DFT-PBE gives HfMoN2 (11-20) (P-6m2) (film 9.1 angstroms in thickness) an average DOS within approximately ±0.2 eV of the Fermi level of 0.556 states/eV per atom.
DFT (LDA) predicts that WC-type NNb (P-6m2) has an average DOS within approximately ±0.2 eV of the Fermi level of 0.122 states/eV per atom.
DFT-PBE gives CoIrSi4 (P4/mmm) an average DOS within approximately ±0.2 eV of the Fermi level of 0.352 states/eV per atom.
r2SCAN+SOC predicts that a 2D sheet of CuO2Sn (P4mm) (layer count 1) (remark: doubtful) has an average DOS within approximately ±0.2 eV of the Fermi level of 0.226 states/eV per atom.
DFT-PBEsol predicts that the (111) face of auricupride (AuCu3) (film 10.7 angstroms in thickness) has an average DOS within approximately ±0.2 eV of the Fermi level of 0.365 states/eV per atom.
DFT-PBE predicts that the (10-10) surface of PtSeTe (P-3m1) (6.8 Å film) has an average DOS within approximately ±0.2 eV of the Fermi level of 0.166 states/eV per atom.
DFT-PBEsol predicts that Ge2NiPt (010) (Pmc21) (film 11.9 angstroms in thickness) has an average DOS within approximately ±0.2 eV of the Fermi level of 0.510 states/eV per atom.
DFT-PBE gives a (100) film of W3Mo2 (about 13 Å thick ({211} on the underlying cubic axes), with Ta for the outermost W) an average DOS within approximately ±0.2 eV of the Fermi level of 0.727 states/eV per atom.